Simulation summary

formula  symmetry  system  theory  energy difference ΔE with respect to the unstrained lattice [meV atom⁻¹]  axial stress under uniaxial loading (tensile positive) [GPa]
SnPbSSe  P2/m, #10  under uniaxial strain of -0.5% in the [100] direction  GAM  0.153  -0.292